monoclinic Hf5Nb (space group Cm, No. 8) / DFT (PBE) / mean distance from Hf to its 12 nearest neighbours: 3.142 Å